Relaxed structures from a DFT study of Nb on Hf's site at the coherent twin boundary through the cations on (111) in HfN (Fm-3m)

They can include metastable forms and reference structures, such as a clean host or a free molecule. Learned potentials proposed many of the starting structures, and made any amorphous part.

A guest at one site (Hf125N126Nb), relaxed in r2SCAN:
252
Lattice="9.6 0 0 -4.8 8.3139 0 0 0 36.7369" pbc="T T T"
Hf -0.014 3.703 1.238
Hf 6.414 3.703 1.238
Hf -1.6 6.451 1.238
Hf 1.585 0.915 1.252
Hf 4.815 0.915 1.252
Hf 8 0.912 1.251
Hf 3.2 3.713 1.252
Hf 1.61 6.472 1.251
Hf 4.79 6.472 1.251
N 3.2 1.848 2.531
N 0.016 1.866 2.552
N 6.384 1.866 2.552
N -1.6 4.619 2.575
N 1.592 4.595 2.552
N 4.808 4.595 2.552
N -3.176 7.395 2.552
N -0.024 7.395 2.552
N 3.2 7.39 2.551
Hf 8 2.748 3.841
Hf 0.02 5.554 3.841
Hf 3.2 5.553 3.832
Hf 6.38 5.554 3.841
Hf 1.609 8.309 3.832
Hf 4.791 8.309 3.832
Hf 3.2 0.036 3.9
Hf 1.631 2.754 3.9
Hf 4.769 2.754 3.9
N 1.517 0.876 5.146
N 4.883 0.876 5.146
N 3.2 3.791 5.146
N 8 0.935 5.19
N -0.007 3.699 5.177
N 6.407 3.699 5.177
N -1.6 6.458 5.177
N 1.59 6.461 5.19
N 4.81 6.461 5.19
Nb 3.2 1.848 6.309
Hf 0.037 1.849 6.486
Hf 6.363 1.849 6.486
Hf -1.6 4.619 6.493
Hf 1.617 4.585 6.486
Hf 4.783 4.585 6.486
Hf -3.18 7.421 6.486
Hf -0.02 7.421 6.486
Hf 3.2 7.39 6.453
N 0.003 0.002 7.729
N 3.2 0.008 7.746
N 6.397 0.002 7.729
N 1.607 2.767 7.746
N 4.793 2.767 7.746
N 8 2.757 7.72
N 0.012 5.55 7.72
N 3.2 5.539 7.729
N 6.388 5.55 7.72
Hf 1.613 0.931 9.115
Hf 4.787 0.931 9.115
Hf 8 0.919 9.118
Hf -0.009 3.7 9.127
Hf 3.2 3.681 9.115
Hf 6.409 3.7 9.127
Hf -1.6 6.456 9.127
Hf 1.604 6.469 9.118
Hf 4.796 6.469 9.118
N 0 0 10.511
N 6.4 0 10.511
N -1.6 2.775 10.511
N 1.593 2.775 10.511
N 4.807 2.775 10.511
N -3.197 5.541 10.511
N -0.003 5.541 10.511
N 3.2 5.543 10.511
N -1.6 8.306 10.511
Hf 0.002 1.845 11.76
Hf 3.2 1.848 11.766
Hf 6.398 1.845 11.76
Hf -1.6 4.619 11.786
Hf 1.603 4.619 11.76
Hf 4.797 4.619 11.76
Hf -3.201 7.393 11.76
Hf 0.001 7.393 11.76
Hf 3.2 7.39 11.773
N 1.602 0.925 13.064
N 4.798 0.925 13.064
N 8 0.926 13.059
N 0.004 3.693 13.059
N 3.2 3.693 13.064
N 6.396 3.693 13.059
N -1.6 6.471 13.059
N 1.598 6.465 13.059
N 4.802 6.465 13.059
Hf 0 0 14.392
Hf 6.4 0 14.392
Hf 1.595 2.774 14.394
Hf 4.805 2.774 14.394
Hf 8 2.769 14.394
Hf 0.002 5.544 14.394
Hf 3.2 5.543 14.392
Hf 6.398 5.544 14.394
Hf -1.6 8.308 14.394
N 0.001 1.846 15.698
N 3.2 1.848 15.69
N 6.399 1.846 15.698
N -1.6 4.619 15.698
N 1.602 4.619 15.698
N 4.798 4.619 15.698
N -3.201 7.392 15.698
N 0.001 7.392 15.698
N 3.2 7.39 15.698
Hf 1.602 0.925 16.993
Hf 4.798 0.925 16.993
Hf 8 0.926 16.991
Hf 0.001 3.694 16.994
Hf 3.2 3.692 16.993
Hf 6.399 3.694 16.994
Hf -1.6 6.468 16.994
Hf 1.598 6.465 16.991
Hf 4.802 6.465 16.991
N 3.2 -0.001 18.305
N -1.6 2.772 18.304
N 1.599 2.772 18.305
N 4.801 2.772 18.305
N -3.199 5.542 18.304
N -0.001 5.542 18.304
N 3.2 5.545 18.301
N 1.602 8.313 18.301
N 4.798 8.313 18.301
Hf 0 1.845 19.615
Hf 3.2 1.848 19.611
Hf 6.4 1.845 19.615
Hf -1.6 4.619 19.613
Hf 1.602 4.62 19.615
Hf 4.798 4.62 19.615
Hf -3.202 7.391 19.615
Hf 0.002 7.391 19.615
Hf 3.2 7.39 19.616
N 1.602 0.925 20.911
N 4.798 0.925 20.911
N 8 0.926 20.911
N -0.001 3.695 20.909
N 3.2 3.693 20.911
N 6.401 3.695 20.909
N -1.6 6.466 20.909
N 1.598 6.465 20.911
N 4.802 6.465 20.911
Hf 3.2 -0.001 22.216
Hf 6.401 -0.001 22.214
Hf 9.599 -0.001 22.214
Hf -1.6 2.773 22.217
Hf 1.6 2.772 22.216
Hf 4.8 2.772 22.216
Hf -3.199 5.542 22.217
Hf -0.001 5.542 22.217
Hf 3.2 5.544 22.214
N 0.001 1.845 23.547
N 3.2 1.848 23.547
N 6.399 1.845 23.547
N -1.6 4.619 23.547
N 1.603 4.619 23.547
N 4.798 4.619 23.547
N -3.201 7.392 23.547
N 0.001 7.392 23.547
N 3.2 7.39 23.548
Hf 1.6 0.924 24.842
Hf 4.8 0.924 24.842
Hf 8 0.924 24.838
Hf -0.001 3.696 24.836
Hf 3.2 3.695 24.842
Hf 6.401 3.696 24.836
Hf -1.6 6.465 24.836
Hf 1.599 6.466 24.838
Hf 4.801 6.466 24.838
N 6.401 -0.001 26.099
N 9.599 -0.001 26.099
N -1.6 2.772 26.102
N 1.598 2.772 26.099
N 4.802 2.772 26.099
N -3.2 5.542 26.102
N 0 5.542 26.102
N 3.2 5.544 26.099
N -1.6 8.312 26.099
Hf 0.001 1.848 27.491
Hf 3.2 1.848 27.49
Hf 6.399 1.848 27.491
Hf -1.6 4.619 27.492
Hf 1.601 4.618 27.491
Hf 4.799 4.618 27.491
Hf -3.199 7.391 27.491
Hf -0.001 7.391 27.491
Hf 3.2 7.39 27.492
N 0.001 0.001 28.88
N 3.2 0.004 28.882
N 6.399 0.001 28.88
N 1.603 2.769 28.882
N 4.797 2.769 28.882
N 8 2.769 28.885
N 0.002 5.544 28.885
N 3.2 5.541 28.88
N 6.398 5.544 28.885
Hf 1.597 0.922 30.146
Hf 4.803 0.922 30.146
Hf 8 0.918 30.141
Hf 0.002 3.694 30.133
Hf 3.2 3.699 30.146
Hf 6.398 3.694 30.133
Hf -1.6 6.468 30.133
Hf 1.605 6.469 30.141
Hf 4.795 6.469 30.141
N 3.2 1.848 31.423
N 0 1.858 31.435
N 6.4 1.858 31.435
N -1.6 4.619 31.437
N 1.591 4.613 31.435
N 4.809 4.613 31.435
N -3.191 7.385 31.435
N -0.009 7.385 31.435
N 3.2 7.39 31.433
Hf 3.2 0.014 32.772
Hf 1.612 2.764 32.772
Hf 4.788 2.764 32.772
Hf 8 2.761 32.768
Hf 0.009 5.548 32.768
Hf 3.2 5.546 32.76
Hf 6.391 5.548 32.768
Hf 1.603 8.312 32.76
Hf 4.797 8.312 32.76
N 1.59 0.918 34.073
N 4.81 0.918 34.073
N 8 0.92 34.078
N -0.008 3.7 34.058
N 3.2 3.707 34.073
N 6.408 3.7 34.058
N -1.6 6.457 34.058
N 1.603 6.468 34.078
N 4.797 6.468 34.078
Hf 3.2 1.848 35.359
Hf 0.004 1.859 35.367
Hf 6.396 1.859 35.367
Hf -1.6 4.619 35.382
Hf 1.592 4.609 35.367
Hf 4.808 4.609 35.367
Hf -3.188 7.388 35.367
Hf -0.012 7.388 35.367
Hf 3.2 7.39 35.37
N 0.001 0 36.66
N 3.2 0.009 36.691
N 6.399 0 36.66
N 1.608 2.767 36.691
N 4.792 2.767 36.691
N 8 2.754 36.677
N 3.2 5.542 36.66
N 0.015 5.551 36.677
N 6.385 5.551 36.677

A guest at one site (Hf125N126Nb), relaxed in r2SCAN:
252
Lattice="9.6 0 0 -4.8 8.3139 0 0 0 36.7369" pbc="T T T"
Hf 4.8 0.917 1.246
Hf 0 3.73 1.235
Hf 3.194 3.698 1.246
Hf 6.406 3.698 1.246
Hf -1.57 6.449 1.235
Hf 1.57 6.449 1.235
Hf 1.595 0.921 1.267
Hf 8.005 0.921 1.267
Hf 4.8 6.472 1.267
N 0 1.872 2.51
N -3.179 7.378 2.51
N 3.179 7.378 2.51
N 3.202 1.848 2.554
N 6.398 1.848 2.554
N -1.621 4.607 2.566
N 1.621 4.607 2.566
N 4.8 4.617 2.554
N 0 7.414 2.566
Hf -1.574 2.739 3.842
Hf 1.574 2.739 3.842
Hf 0 5.543 3.826
Hf -3.215 5.581 3.842
Hf 3.215 5.581 3.842
Hf -1.641 8.308 3.842
Hf 1.641 8.308 3.842
Nb 0 0 3.903
Hf 4.8 2.771 3.852
N 4.8 0.918 5.169
N 1.661 0.959 5.201
N 7.939 0.959 5.201
N 0 3.703 5.176
N 3.195 3.698 5.169
N 6.405 3.698 5.169
N 4.8 6.396 5.201
N -1.593 6.462 5.176
N 1.593 6.462 5.176
Hf 0 1.821 6.43
Hf -3.223 7.403 6.43
Hf 3.223 7.403 6.43
Hf 3.2 1.847 6.503
Hf 6.4 1.847 6.503
Hf -1.604 4.616 6.476
Hf 1.604 4.616 6.476
Hf 4.8 4.619 6.503
Hf 0 7.395 6.476
N 0 0 7.729
N -1.587 2.765 7.724
N 1.587 2.765 7.724
N 4.8 2.771 7.725
N 0 5.543 7.721
N -3.199 5.557 7.724
N 3.199 5.557 7.724
N -1.612 8.306 7.724
N 1.612 8.306 7.724
Hf 1.599 0.923 9.115
Hf 4.8 0.919 9.12
Hf 8.001 0.923 9.115
Hf 0 3.696 9.116
Hf 3.195 3.698 9.12
Hf 6.405 3.698 9.12
Hf -1.599 6.466 9.116
Hf 1.599 6.466 9.116
Hf 4.8 6.468 9.115
N 0 0 10.511
N 3.201 0.003 10.508
N 6.4 0.003 10.508
N 1.603 2.77 10.508
N 4.8 2.771 10.506
N 7.997 2.77 10.508
N 0 5.543 10.507
N 3.203 5.54 10.508
N 6.397 5.54 10.508
Hf 0 1.849 11.766
Hf 3.2 1.848 11.776
Hf 6.4 1.848 11.776
Hf -1.598 4.62 11.771
Hf 1.598 4.62 11.771
Hf 4.8 4.618 11.776
Hf -3.199 7.389 11.766
Hf 0 7.388 11.771
Hf 3.199 7.389 11.766
N 1.597 0.922 13.062
N 4.8 0.922 13.061
N 8.003 0.922 13.062
N 0 3.692 13.061
N 3.199 3.696 13.061
N 6.401 3.696 13.061
N -1.603 6.468 13.061
N 1.603 6.468 13.061
N 4.8 6.47 13.062
Hf 0 0 14.393
Hf 3.202 0.001 14.392
Hf 6.398 0.001 14.392
Hf -1.601 2.772 14.392
Hf 1.601 2.772 14.392
Hf 4.8 2.771 14.392
Hf -3.2 5.541 14.392
Hf 0 5.543 14.388
Hf 3.2 5.541 14.392
N 0 1.849 15.696
N 3.199 1.847 15.699
N 6.401 1.847 15.699
N -1.599 4.62 15.699
N 1.599 4.62 15.699
N 4.8 4.62 15.699
N -3.199 7.39 15.696
N 0 7.389 15.699
N 3.199 7.39 15.696
Hf 1.599 0.923 16.995
Hf 4.8 0.925 16.996
Hf 8.001 0.923 16.995
Hf 0 3.694 16.996
Hf 3.201 3.694 16.996
Hf 6.399 3.694 16.996
Hf -1.601 6.467 16.996
Hf 1.601 6.467 16.996
Hf 4.8 6.468 16.995
N 0 0 18.307
N 3.2 0.001 18.304
N 6.4 0.001 18.304
N 1.601 2.771 18.304
N 4.8 2.771 18.307
N 7.999 2.771 18.304
N 0 5.543 18.3
N 3.201 5.542 18.304
N 6.399 5.542 18.304
Hf 0 1.849 19.613
Hf 3.2 1.847 19.614
Hf 6.4 1.847 19.614
Hf -1.597 4.621 19.613
Hf 1.597 4.621 19.613
Hf 4.8 4.619 19.614
Hf -3.198 7.389 19.613
Hf 0 7.387 19.613
Hf 3.198 7.389 19.613
N 1.599 0.923 20.911
N 4.8 0.924 20.908
N 8.001 0.923 20.911
N 0 3.693 20.913
N 3.2 3.695 20.908
N 6.4 3.695 20.908
N -1.602 6.467 20.913
N 1.602 6.467 20.913
N 4.8 6.468 20.911
Hf 0 0 22.218
Hf 3.201 0.002 22.217
Hf 6.399 0.002 22.217
Hf 1.602 2.771 22.217
Hf 4.8 2.771 22.22
Hf 7.998 2.771 22.217
Hf 0 5.543 22.214
Hf 3.201 5.541 22.217
Hf 6.399 5.541 22.217
N 0 1.848 23.547
N 3.198 1.846 23.548
N 6.402 1.846 23.548
N -1.598 4.62 23.547
N 1.598 4.62 23.547
N 4.8 4.621 23.548
N -3.2 7.39 23.547
N 0 7.388 23.547
N 3.2 7.39 23.547
Hf 1.6 0.924 24.841
Hf 4.8 0.924 24.837
Hf 8 0.924 24.841
Hf 0 3.695 24.839
Hf 3.201 3.695 24.837
Hf 6.4 3.695 24.837
Hf -1.6 6.466 24.839
Hf 1.6 6.466 24.839
Hf 4.8 6.466 24.841
N 0 0 26.098
N 3.201 0 26.1
N 6.399 0 26.1
N -1.601 2.772 26.1
N 1.601 2.772 26.1
N 4.8 2.771 26.102
N -3.2 5.541 26.1
N 0 5.543 26.101
N 3.2 5.541 26.1
Hf 0 1.847 27.491
Hf 3.2 1.848 27.491
Hf 6.4 1.848 27.491
Hf -1.6 4.619 27.491
Hf 1.6 4.619 27.491
Hf 4.8 4.619 27.491
Hf -3.2 7.39 27.491
Hf 0 7.391 27.491
Hf 3.2 7.39 27.491
N 0 0 28.878
N 3.197 0 28.883
N 6.403 0 28.883
N -1.599 2.768 28.883
N 1.599 2.768 28.883
N 4.8 2.771 28.886
N -3.202 5.545 28.883
N 0 5.543 28.881
N 3.202 5.545 28.883
Hf 1.597 0.922 30.145
Hf 4.8 0.919 30.136
Hf 8.003 0.922 30.145
Hf 0 3.698 30.142
Hf 3.196 3.697 30.136
Hf 6.404 3.697 30.136
Hf -1.597 6.465 30.142
Hf 1.597 6.465 30.142
Hf 4.8 6.47 30.145
N 0 1.849 31.43
N 3.208 1.852 31.433
N 6.392 1.852 31.433
N -1.607 4.615 31.436
N 1.607 4.615 31.436
N 4.8 4.61 31.433
N -3.198 7.389 31.43
N 0 7.398 31.436
N 3.198 7.389 31.43
Hf 0 0 32.77
Hf -1.595 2.766 32.767
Hf 1.595 2.766 32.767
Hf 4.8 2.771 32.775
Hf -3.202 5.55 32.767
Hf 0 5.543 32.75
Hf 3.202 5.55 32.767
Hf -1.607 8.312 32.767
Hf 1.607 8.312 32.767
N 1.605 0.927 34.075
N 4.8 0.916 34.061
N 7.995 0.927 34.075
N 0 3.703 34.073
N 3.193 3.699 34.061
N 6.407 3.699 34.061
N -1.593 6.462 34.073
N 1.593 6.462 34.073
N 4.8 6.461 34.075
Hf 0 1.842 35.363
Hf 3.208 1.852 35.364
Hf 6.392 1.852 35.364
Hf -1.607 4.615 35.373
Hf 1.607 4.615 35.373
Hf 4.8 4.609 35.364
Hf -3.205 7.393 35.363
Hf 0 7.398 35.373
Hf 3.205 7.393 35.363
N 0 5.543 36.642
N 0 0 36.687
N 3.186 0 36.68
N 6.414 0 36.68
N -1.593 2.759 36.68
N 1.593 2.759 36.68
N 4.8 2.771 36.688
N -3.207 5.555 36.68
N 3.207 5.555 36.68

A guest at one site (Hf125N126Nb), relaxed in r2SCAN:
252
Lattice="9.6 0 0 -4.8 8.3139 0 0 0 36.7369" pbc="T T T"
Hf 1.6 0.924 1.243
Hf 4.799 0.925 1.249
Hf 8.001 0.925 1.249
Hf -0.001 3.694 1.249
Hf 3.201 3.694 1.249
Hf 6.4 3.695 1.248
Hf -1.602 6.467 1.249
Hf 1.6 6.466 1.243
Hf 4.802 6.467 1.249
N 0 1.847 2.546
N 3.2 1.847 2.546
N 6.4 1.844 2.543
N -1.597 4.621 2.543
N 1.6 4.62 2.542
N 4.797 4.621 2.543
N -3.2 7.39 2.546
N 0.001 7.39 2.542
N 3.199 7.39 2.542
Hf 0.002 0.001 3.851
Hf 3.198 0.001 3.851
Hf 1.6 2.769 3.851
Hf 4.806 2.775 3.851
Hf 7.994 2.775 3.851
Hf 0.002 5.544 3.856
Hf 3.198 5.544 3.856
Hf 6.4 5.535 3.851
Hf 1.6 8.311 3.856
N 1.6 0.924 5.188
N 4.796 0.925 5.181
N 8.004 0.925 5.181
N 0.001 3.691 5.181
N 3.199 3.691 5.181
N 6.4 3.695 5.187
N -1.603 6.469 5.181
N 1.6 6.466 5.183
N 4.803 6.469 5.181
Hf 0.001 1.847 6.471
Hf 3.199 1.847 6.471
Hf 6.4 1.847 6.47
Hf -1.6 4.619 6.47
Hf 1.6 4.627 6.465
Hf 4.8 4.619 6.47
Hf -3.2 7.391 6.471
Hf 0.007 7.386 6.465
Hf 3.193 7.386 6.465
N -0.001 0 7.736
N 3.201 0 7.736
N 6.4 0.004 7.735
N -1.591 2.766 7.738
N 1.6 2.772 7.736
N 4.791 2.766 7.738
N -0.004 5.54 7.735
N 3.204 5.54 7.735
N -3.2 5.553 7.738
Nb 1.6 0.924 9.122
Hf 4.784 0.92 9.122
Hf 8.016 0.92 9.122
Hf 0.012 3.683 9.122
Hf 3.188 3.683 9.122
Hf 6.4 3.695 9.122
Hf -1.605 6.482 9.122
Hf 1.6 6.466 9.122
Hf 4.805 6.482 9.122
N -0.001 0 10.509
N 3.201 0 10.509
N 6.4 0.004 10.51
N -1.591 2.766 10.506
N 1.6 2.772 10.509
N 4.791 2.766 10.506
N -0.004 5.54 10.51
N 3.204 5.54 10.51
N -3.2 5.553 10.506
Hf 0.001 1.847 11.774
Hf 3.199 1.847 11.774
Hf 6.4 1.847 11.775
Hf -1.6 4.619 11.775
Hf 1.6 4.628 11.78
Hf 4.8 4.619 11.775
Hf -3.2 7.391 11.774
Hf 0.008 7.386 11.78
Hf 3.192 7.386 11.78
N 1.6 0.924 13.057
N 4.796 0.925 13.064
N 8.004 0.925 13.064
N 0.001 3.691 13.064
N 3.199 3.691 13.064
N 6.4 3.695 13.057
N -1.603 6.469 13.064
N 1.6 6.466 13.062
N 4.803 6.469 13.064
Hf 0.002 0.001 14.393
Hf 3.198 0.001 14.393
Hf 1.6 2.769 14.393
Hf 4.806 2.775 14.394
Hf 7.994 2.775 14.394
Hf 0.002 5.544 14.389
Hf 3.198 5.544 14.389
Hf 6.4 5.535 14.394
Hf 1.6 8.311 14.389
N 0 1.847 15.698
N 3.2 1.847 15.698
N 6.4 1.844 15.702
N -1.597 4.621 15.702
N 1.6 4.62 15.702
N 4.797 4.621 15.702
N -3.2 7.391 15.698
N 0.001 7.39 15.702
N 3.199 7.39 15.702
Hf 1.6 0.924 17.002
Hf 4.799 0.925 16.995
Hf 8.001 0.925 16.995
Hf -0.001 3.694 16.995
Hf 3.201 3.694 16.995
Hf 6.4 3.695 16.997
Hf -1.602 6.466 16.995
Hf 1.6 6.466 17.002
Hf 4.802 6.466 16.995
N 6.4 0 18.304
N 1.6 2.773 18.306
N 4.802 2.772 18.307
N 7.998 2.772 18.307
N 0 5.542 18.304
N 3.2 5.542 18.304
N 6.4 5.541 18.307
N -1.598 8.313 18.306
N 4.798 8.313 18.306
Hf 0 1.847 19.615
Hf 3.2 1.847 19.615
Hf 6.4 1.846 19.616
Hf -1.598 4.62 19.616
Hf 1.6 4.619 19.615
Hf 4.798 4.62 19.616
Hf -3.2 7.391 19.615
Hf 0 7.39 19.615
Hf 3.2 7.39 19.615
N 1.6 0.924 20.914
N 4.799 0.924 20.912
N 8.001 0.924 20.912
N 0 3.694 20.912
N 3.2 3.694 20.912
N 6.4 3.695 20.911
N -1.601 6.467 20.912
N 1.6 6.466 20.914
N 4.801 6.467 20.912
Hf 6.4 0.001 22.218
Hf -1.6 2.772 22.218
Hf 1.6 2.773 22.218
Hf 4.8 2.772 22.218
Hf -3.2 5.542 22.218
Hf -0.001 5.542 22.218
Hf 3.201 5.542 22.218
Hf -1.598 8.313 22.218
Hf 4.798 8.313 22.218
N -0.001 1.848 23.547
N 3.201 1.848 23.547
N 6.4 1.846 23.549
N -1.599 4.619 23.549
N 1.6 4.618 23.548
N 4.799 4.619 23.549
N -3.2 7.39 23.547
N 0 7.39 23.548
N 3.2 7.39 23.548
Hf 1.6 0.924 24.839
Hf 4.8 0.924 24.841
Hf 8 0.924 24.841
Hf 0 3.695 24.841
Hf 3.2 3.695 24.841
Hf 6.4 3.695 24.838
Hf -1.6 6.467 24.841
Hf 1.6 6.466 24.838
Hf 4.8 6.467 24.841
N 0 0 26.101
N 3.2 0 26.101
N 6.4 0.001 26.101
N -1.6 2.771 26.101
N 1.6 2.772 26.101
N 4.8 2.771 26.101
N -3.2 5.543 26.101
N 0 5.542 26.101
N 3.201 5.542 26.101
Hf 0 1.847 27.491
Hf 3.2 1.847 27.491
Hf 6.4 1.848 27.491
Hf -1.6 4.619 27.491
Hf 1.6 4.62 27.491
Hf 4.8 4.619 27.491
Hf -3.2 7.391 27.491
Hf 0.001 7.39 27.491
Hf 3.199 7.39 27.491
N 0 0 28.881
N 3.2 0 28.881
N 6.4 0.001 28.881
N -1.6 2.771 28.881
N 1.6 2.772 28.881
N 4.8 2.771 28.881
N -3.2 5.543 28.881
N -0.001 5.542 28.881
N 3.201 5.542 28.881
Hf 1.6 0.924 30.143
Hf 4.8 0.924 30.14
Hf 8 0.924 30.14
Hf 0 3.695 30.14
Hf 3.2 3.695 30.14
Hf 6.4 3.695 30.144
Hf -1.6 6.467 30.14
Hf 1.6 6.466 30.143
Hf 4.8 6.467 30.14
N -0.001 1.848 31.435
N 3.201 1.848 31.435
N 6.4 1.846 31.433
N -1.599 4.619 31.433
N 1.6 4.618 31.433
N 4.799 4.619 31.433
N -3.2 7.389 31.435
N 0 7.39 31.433
N 3.2 7.39 31.433
Hf 6.4 0.001 32.763
Hf -1.6 2.772 32.763
Hf 1.6 2.773 32.763
Hf 4.8 2.772 32.763
Hf -3.2 5.542 32.763
Hf -0.001 5.542 32.763
Hf 3.201 5.542 32.763
Hf -1.598 8.313 32.763
Hf 4.798 8.313 32.763
N 1.6 0.924 34.068
N 4.799 0.924 34.069
N 8.001 0.924 34.069
N 0 3.694 34.069
N 3.2 3.694 34.069
N 6.4 3.695 34.071
N -1.601 6.467 34.069
N 1.6 6.466 34.068
N 4.801 6.467 34.069
Hf 0 1.847 35.367
Hf 3.2 1.847 35.367
Hf 6.4 1.846 35.366
Hf -1.598 4.62 35.366
Hf 1.6 4.619 35.366
Hf 4.799 4.62 35.366
Hf -3.2 7.391 35.367
Hf 0 7.39 35.366
Hf 3.2 7.39 35.366
N 6.4 0.001 36.677
N 1.6 2.773 36.676
N 4.802 2.772 36.675
N 7.998 2.772 36.675
N 0 5.542 36.677
N 3.2 5.542 36.677
N 6.4 5.541 36.675
N -1.598 8.313 36.676
N 4.798 8.313 36.676
